When Ca2Sc2AlZn7 (space group #35) (dopants close together) is calculated with PBEsol (remark: doubtful: the average over energy may be far from the value at the Fermi level itself, and can even change the other way), the density of states within about 0.4 eV of the Fermi level is 0.575 states/eV per atom.